Simulation summary

Q: What does rMS-RPBEl give for Al3W2MoO12 (space group C2/m) (remark: doubtful: it includes the strain energy of another functional's geometry)?
A: The enthalpy of mixing ΔH_mix from the Cmmm end members WAlO4 and MoAlO4 is -27.05 meV/atom.